Calculated properties

intermetallic Ta2FeNi (space group Amm2, No. 38) by r2SCAN -> 5d-projected local density of states at the Fermi level per eV per tantalum atom 0.31, 3d-projected local density of states at the Fermi level per eV per iron atom 0.24, 3d-projected local density of states at the Fermi level per eV per nickel atom 0.25
rhenium silicide (Re4Si7) (space group Cm, No. 8) by r2SCAN -> formation energy relative to the convex hull 71 meV/atom, crystal binding energy relative to isolated atoms 6.06 eV/atom, mass per unit volume 10.38 g/cm3, formation energy per atom including spin-orbit coupling -0.315 eV/atom
potassium iridium chloride (KIrCl4) (space group C2/c, No. 15) by r2SCAN+rVV10 -> splitting of the top two valence bands 0.00 eV
Ca2ThH8 (space group Immm) by r2SCAN -> Th 6d PDOS per atom integrated over occupied states 2.7, centroid of the occupied Th 6d PDOS (E_VBM = 0) -2.61 eV, Th 5f PDOS per atom integrated over occupied states 0.6, centroid of the occupied Th 5f PDOS (E_VBM = 0) -1.22 eV, H 1s PDOS per atom integrated over occupied states 1.3, centroid of the occupied H 1s PDOS (E_VBM = 0) -2.37 eV
cesium sodium telluride (Cs2Na12Te7) (space group P-6, No. 174) by r2SCAN+rVV10 -> volume 32 Å^3/atom
WPO5 (space group P212121) by r2SCAN+U -> total spin moment M_spin with spin–orbit coupling (SOC) 0.97 μB per formula unit
nickel palladium arsenide (NiPd3As8) (space group R-3, No. 148) by r2SCAN -> 450 nm reflectance 60 %, 550 nm reflectance 59 %, 633 nm reflectance 57 %, 650 nm reflectance 57 %
intermetallic La2AuZn16 (space group R3m, No. 160) by r2SCAN -> ε″ (interband, 0.5 eV) 109, ε″ (interband, 0.75 eV) 62, ε″ (interband, 1 eV) 46, ε″ (interband, 1.25 eV) 39, ε″ (interband, 1.5 eV) 36, ε″ (interband, 2 eV) 31
strontium titanium bismuth oxide (SrTi2Bi2O) (space group P4/mmm, No. 123) by r2SCAN -> magnetic moment 0.0 μ_B/atom
Na2Zn3F8 (space group C2/m) by r2SCAN shifted to the HSE06 gap -> principal refractive index at 589 nm (axis close to the bc-plane normal) 1.41, n(589 nm) at 4° from c 1.42, b-axis refractive index at 589 nm 1.43
(NH4)2AlB5O10·4H2O (space group C2221) by r2SCAN -> formation energy relative to the convex hull 11 meV/atom, crystal binding energy relative to isolated atoms 4.77 eV/atom, mass per unit volume 1.72 g/cm3
strontium gold germanide (Sr3Au2Ge4) (space group C2/m, No. 12) by r2SCAN -> Fermi-level density of states g(E_F) in the presence of SOC 0.39 per eV per atom
lithium manganese sulfide (Li6MnS4) (space group P42/nmc, No. 137) by HSE06 -> calculated lowest direct bandgap 3.87 eV
barium zinc aluminum germanide (Ba2ZnAl4Ge3) (space group P-4m2, No. 115) by r2SCAN -> Ba 5p PDOS per atom integrated over occupied states 5.9, occupied Ba 5p band centre relative to E_F -14.04 eV, Zn 3d PDOS per atom integrated over occupied states 10, occupied Zn 3d band centre relative to E_F -7.57 eV, Al 3p PDOS per atom integrated over occupied states 2.3, occupied Al 3p band centre relative to E_F -3.93 eV
Ca2Rh2AsP (space group Pmc21, No. 26) by r2SCAN -> ρλ along the worst axis 42.8 ×10⁻¹⁶ Ω m²
tungsten molybdenum nickel phosphide (WMoNiP3) (space group C2/m, No. 12) by r2SCAN -> mean Bader atomic volume of tungsten 13.6 Å³, mean Bader atomic volume of molybdenum 13.3 Å³, mean Bader atomic volume of nickel 10.1 Å³, mean Bader atomic volume of phosphorus 15.7 Å³
hafnium gallium nitride (Hf4GaN2) (space group Cmcm, No. 63) by r2SCAN -> Fermi-level density of states g(E_F) in the presence of SOC 0.31 per eV per atom
niobium chromium zinc carbide (Nb2Cr4Zn3C3) (space group C2/c, No. 15) by r2SCAN -> maximum local spin magnetic moment μ_spin within a sphere 1.34 Bohr magnetons, altermagnetic stabilisation energy, min E_other − min E_AM -53 meV per magnetic atom
Ta4Mn3Co (space group Pmmm) by r2SCAN -> plasma frequency ω_p 4.06 eV, root mean square (RMS) electron velocity on the Fermi surface 5.58 ×10⁵ m/s, λ × ρ_0 17.4 ×10⁻¹⁶ Ω m², smallest intraband plasma frequency 3.69 eV, highest plasma frequency ω_p in any direction 4.26 eV, best-axis ρλ 15.7 ×10⁻¹⁶ Ω m²
intermetallic SrPdZn2Al (space group Imm2, No. 44) by r2SCAN (remark: metallic, and in good metals electrons carry most of the heat) -> Pugh ratio (K/G) 2.94, speed of sound (longitudinal) 4.09 km/s, shear sound velocity 1.98 km/s, average elastic wave velocity v_m 2.22 km/s, Debye temperature T_D 243 K, amorphous limit of the lattice thermal conductivity 0.60 W/m·K
intermetallic W13Mn3 (space group Amm2, No. 38) by r2SCAN -> volume 15 Å^3/atom
Ti3Te5 (space group P-1) by r2SCAN+rVV10 -> bulk modulus B 46 GPa
Sc4AgAl12 (space group Im-3m) by r2SCAN -> d_NN(Ag–Al) 2.52 Å, Al–Al nearest-neighbor distance 2.70 Å, d_NN(Sc–Al) 2.98 Å
intermetallic CaSc3Pt4 (space group P4/mmm, No. 123) by r2SCAN -> Sc 3d PDOS per atom integrated over occupied states 1.8, occupied Sc 3d band centre relative to E_F -3.09 eV, Pt 5d PDOS per atom integrated over occupied states 9.1, occupied Pt 5d band centre relative to E_F -3.59 eV
NdCuAl (space group P-62m) by r2SCAN -> ΔE_f -0.4 eV/atom
holmium molybdenum carbide (Ho2Mo2C3) (space group C2/m, No. 12) by r2SCAN -> second-order elastic constant C11 327 GPa, second-order elastic constant C12 111 GPa, second-order elastic constant C13 112 GPa, second-order elastic constant C22 296 GPa, second-order elastic constant C23 93.5 GPa, second-order elastic constant C33 286 GPa
KTeO2F (space group P21/c, No. 14) by r2SCAN -> formation energy relative to the convex hull 0.0 meV/atom, crystal binding energy relative to isolated atoms 3.77 eV/atom, mass per unit volume 3.95 g/cm3, formation energy per atom including spin-orbit coupling -1.818 eV/atom
intermetallic Mn3Pd4Ag (space group Pmmm, No. 47) by r2SCAN+SOC -> MAE/V 0.31 MJ/m³, magnetic anisotropy energy (MAE) 0.079 meV per magnetic atom, magnetic anisotropy field H_K 1.7 T, magnetic hardness parameter 1.38, theoretical limit of the magnetic energy product (BH)_max 41 kJ/m³, spin magnetization 0.46 T
intermetallic Hf3Au2Al (space group Fd-3m, No. 227) by r2SCAN -> 450 nm reflectance 50 %, 550 nm reflectance 55 %, 633 nm reflectance 56 %, 650 nm reflectance 56 %
intermetallic Y2PtCuAl4 (space group Amm2, No. 38) by r2SCAN -> Re ε_r at 633 nm wavelength -0.11, ε″(633 nm) 24
intermetallic Sr2MgAl7 (space group P-4m2, No. 115) by r2SCAN -> bulk modulus B 54 GPa
LiPb2SbS4 (space group Imma, No. 74) by r2SCAN -> ε″ (interband, 0.5 eV) 2.8, ε″ (interband, 0.75 eV) 3.7, ε″ (interband, 1 eV) 5.6, ε″ (interband, 1.25 eV) 8.0, ε″ (interband, 1.5 eV) 11, ε″ (interband, 2 eV) 17